Ca on Si(001) was studied in r²SCAN, where its energy per unit interface area equals -0.514 J m⁻².
a bilayer with SrFI on top of PtSSe was studied in r²SCAN+rVV10, where its interlayer binding energy per unit area equals 10.8 meV/Å^2, its interface spacing equals 3.72 angstrom and its interfacial dipole equals -0.109 eV.
Within r²SCAN+rVV10, Nb(110) on SrO(110) (rock salt structure) (remark: this method failed a lab check: a work of adhesion's change between two substrates) is found to have an interfacial work of separation of 1.80 J m⁻², a work of adhesion (lesser of the work of separation and twice the metal surface energy) of 1.80 J m⁻² and a contact angle θ of 106 deg.
a bilayer with HfSeS on top of MoTe2 was studied in HSE06 with r²SCAN's spin-orbit shift, where its computed band gap Eg of the bottom layer equals 1.37 eV and its computed band gap Eg of the top layer equals 1.41 eV.
the Ac2O3(0001) [P-3m1]/Ge(111) [Fd-3m] heterointerface was studied in r²SCAN+rVV10 with HSE06 band edges, where its hole barrier from the film into the substrate equals -1.40 eV and its electron barrier from the substrate into the film equals 2.81 eV.
Within r²SCAN+rVV10, P-3m1 Nd2O3(0001) on P42/mnm SnO2(100) is found to have an interfacial work of separation of 1.44 J m⁻², a closest atomic contact across the interface of 2.06 angstrom and an interfacial dipole of -1.53 eV.
Within r²SCAN+rVV10, single-layer α-In2Se3 (tetrahedral In down) on an Y(0001) electrode (remark: the sheet didn't stay whole) is found to have an unrelaxed interfacial cleavage energy of 5.56 J m⁻², an interfacial separation d_int of 1.92 angstrom, a contact work function of 3.38 eV and a ΔE_vac on adding the sheet of 1.84 eV.
the K(110) [Im-3m]/MgSc2S4(110) [Fd-3m] interface was studied in r²SCAN+rVV10, where its closest atomic contact across the interface equals 3.01 angstrom and its interfacial dipole equals -1.82 eV.
Within r²SCAN+rVV10, the BaHI(001) [P4/nmm]/CuInS2(110) [I-42d] interface is found to have an interfacial work of separation of 0.217 J m⁻², a closest atomic contact across the interface of 3.04 angstrom and an interfacial dipole of -0.578 eV.
In(101) on a BeO(11−20) substrate was studied in r²SCAN+rVV10 with HSE06 band edges, where its n-type barrier height equals 4.81 eV.
Within r²SCAN+rVV10, the Pt(100) [Fm-3m]/LuMg(100) [Pm-3m] interface is found to have an interfacial work of separation of 5.51 J m⁻², a closest atomic contact across the interface of 2.49 angstrom and a ΔΦ (film relative to the substrate) of 2.60 eV.
Within r²SCAN+rVV10, the InSiTe3(0001) [P-31m]/Ba2TiO4(010) [P2_1/c] interface is found to have an interfacial work of separation of 0.255 J m⁻², a closest atomic contact across the interface of 3.05 angstrom and an interfacial dipole of 0.504 eV.